First-principles data

| crystal | system | method | remark | result |
|---|---|---|---|---|
| CH3CH2OH* → CH2CH2OH* + H* on Ru(0001) precovered with 1.3 hfac nm⁻² | 1.59 nm² cell, hfac: hexafluoroacetylacetonate | RPBE//rev-vdW-DF2 | any barrier to entering the layer is left out | transition-state energy relative to the gas-phase reactant 0.64 eV |
| elementary step CH3CH(CH3)OH* → CH3CH(CH2)OH* + H* on CO-covered Mo(110) with 10.7 preadsorbed CO per nm² | periodic surface cell of 1.12 square nanometres | RPBE//rev-vdW-DF2 | - | transition-state energy relative to the gas-phase reactant 3.10 eV |
| the reaction Rh(CH2CHCH2)(CO)2* → Rh(CH2CHCH)(CO)2* + H* on Rh(111) precovered with 7.9 O per nm² | 1.01 nm² cell | r2SCAN+rVV10//rev-vdW-DF2 | the same calculation in rev-vdW-DF2 missed its lab check on clean surfaces' barriers; the barrier may be too high, as the path starts above the reactants' lowest state; the layer rearranges into a higher form than its reference, and a lower one may exist; the search may have missed a lower arrangement of the layer; the slab's lower magnetic state isn't used | transition-state energy relative to the gas-phase reactant -0.99 eV; difference in gas-referenced transition-state energy between the covered and clean surfaces (covered − clean) 2.22 eV |